DFT results

Q: What does r²SCAN+rVV10 give for orthorhombic Mn₃CoP₃ (space group #36)?
A: The density is 5.70 g/cm³, the energy above competing phases is 150 meV/atom, the cohesive energy is 4.19 eV/atom and the states at Fermi level is 0.29 per eV per atom.

Q: What does DFT-r2SCAN give for orthorhombic ZrPdB (space group #63)?
A: The density is 8.45 g/cm³, the energy above competing phases is 19 meV/atom, the cohesive energy is 6.24 eV/atom and the states at Fermi level is 0.26 per eV per atom.

Q: What does DFT (LDA) give for monoclinic CoPd₇Ga₄ (space group #6)?
A: The density is 11.07 g/cm³, the energy above competing phases is 55 meV/atom and the states at Fermi level is 0.41 per eV per atom.

Q: What does r²SCAN+U give for rhombohedral Fe₂ScVO₆ (space group #146)?
A: The density is 4.79 g/cm³ and the energy above competing phases is 30 meV/atom.